| formula | system | functional | remark | result |
|---|---|---|---|---|
| bare α-Al2O3(1-102) | ordered monolayer of the phosphonic acid C6H7O3P (R-PO(OH)2 → RPO3H* + H*, R = phenyl, H* on a surface anion) | optB88-vdW on rev-vdW-DF2 geometries | not checked against measurements; a small difference, which magnifies errors; at one density or more, protons moved, so the layer isn't quite the equation's product | grafting energy per additional molecule between grafting densities of 2.74 and 4.11 nm⁻² (negative = favourable) -4.8 eV |
| bare tetragonal SrTiO3(001), TiO2-ended | ordered monolayer of the thiol C10H5F17S (R-SH → RS* + H*, R = 1H,1H,2H,2H-perfluorodecyl, H* on a surface anion) | optB88-vdW on rev-vdW-DF2 geometries | not checked against measurements; a small difference, which magnifies errors | grafting energy per additional molecule between grafting densities of 1.65 and 2.20 nm⁻² (negative = favourable) -1.1 eV; grafting energy per additional molecule between grafting densities of 2.20 and 3.30 nm⁻² (negative = favourable) -2.2 eV |
| bare rutile GeO2(110) | ordered monolayer of the alcohol C8H18O (R-OH → RO* + H*, R = octyl, H* on a surface anion) | rev-vdW-DF2 | not checked against measurements; sensitive to the slab's thickness; a small difference, which magnifies errors; at one density or more, protons moved, so the layer isn't quite the equation's product | grafting energy per additional molecule between grafting densities of 2.80 and 3.74 nm⁻² (negative = favourable) -1.8 eV; grafting energy per additional molecule between grafting densities of 3.74 and 4.20 nm⁻² (negative = favourable) -0.7 eV |
| clean Ni(111) single-crystal surface | ordered monolayer of the thiol C12H26S (R-SH → RS* + ½ H2, R = dodecyl) | BEEF-vdW on rev-vdW-DF2 geometries | not checked against measurements; a small difference, which magnifies errors; at one density or more, not fully relaxed | grafting energy per additional molecule between grafting densities of 4.81 and 5.50 nm⁻² (negative = favourable) -1.4 eV |
| Si(111), with one OH on each top Si atom | ordered monolayer of the aminosilane C10H17NSi (O-H* + R-SiMe2(NMe2) → O-SiMe2R* + HNMe2, R = phenyl) | r2SCAN+rVV10 on rev-vdW-DF2 geometries | not checked against measurements; a small difference, which magnifies errors; at one density or more, includes a rearrangement of the surface | grafting energy per additional molecule between grafting densities of 2.61 and 3.13 nm⁻² (negative = favourable) 0.6 eV |
| clean Pt(111) single-crystal surface | ordered monolayer of the carboxylic acid C9H18O2 (R-COOH → RCOO* + ½ H2, R = octyl) | rev-vdW-DF2 | not checked against measurements; a small difference, which magnifies errors | grafting energy per additional molecule between grafting densities of 3.75 and 4.28 nm⁻² (negative = favourable) -1.0 eV; grafting energy per additional molecule between grafting densities of 4.28 and 5.00 nm⁻² (negative = favourable) -0.8 eV |
| bare Re(0001) | ordered monolayer of the thiol C12H26S (R-SH → RS* + ½ H2, R = dodecyl) | optB88-vdW on rev-vdW-DF2 geometries | not checked against measurements; a small difference, which magnifies errors | grafting energy per additional molecule between grafting densities of 3.81 and 4.36 nm⁻² (negative = favourable) -2.9 eV; grafting energy per additional molecule between grafting densities of 4.36 and 5.08 nm⁻² (negative = favourable) -2.0 eV |
| hydroxylated monoclinic-phase ZrO2 (-111), bridging OH density 4.5 per nm² | ordered monolayer of the silanetriol C4H12O3Si (O-H* + R-Si(OH)3 → O-Si(OH)2R* + H2O, R = butyl) | BEEF-vdW on rev-vdW-DF2 geometries | not checked against measurements; the silanes aren't cross-linked; a small difference, which magnifies errors; at one density or more, includes a rearrangement of the surface; at one density or more, protons moved, so the layer isn't quite the equation's product | grafting energy per additional molecule between grafting densities of 2.25 and 4.51 nm⁻² (negative = favourable) -0.3 eV |